Simulation summary

Formula, Case, Theory, Remark, Shortest bond from adsorbate Ga to surface O [Å], Largest change in Ga-C bond length on adsorption [Å]
"GaMe3 adsorbed on Si(111), with one OH on each top Si atom", "coverage 0.87 per nm², intact", r2SCAN+rVV10, an idealized termination, 2.20, 0.015